the aqueous conversion of [Zr(C6H5O7)(OH)2(H2O)2]⁻ (capped octahedral, singlet, ligand bound by 1 alcohol O and 2 carboxyl O, protonated at carboxyl O) to [Zr(C6H5O7)(OH)2(H2O)]⁻ (octahedral, singlet, ligand bound by 1 alcohol O and 2 carboxyl O, protonated at carboxyl O), balanced by liquid water; ligand, in any protonation state: citrate by LC-ωPBE-D3(BJ)/SMD//B3LYP-D4 with no outer waters (remark: not checked against measurements) => ΔG⦵ at 25 °C -11.2 kJ/mol
Ge (germanium), S–vacancy complex (S_Ge–V_Ge), at the measured lattice, charge +1, spin 1/2, about Cs symmetry, nucleus: Ge with 4 Ge at 2.44 to 2.48 Å, 5.85 Å from the atom with the most spin, mean of 2 alike by DFT-HSE06 (remark: probably depends on the cell's size; sensitive to the k-mesh) => N↑ − N↓ in the atom's Voronoi cell 0.038 electrons, s contribution to the site's PAW-sphere spin magnetisation 0.004 electrons, spin-up minus spin-down p occupation in the atom's PAW sphere 0.021 electrons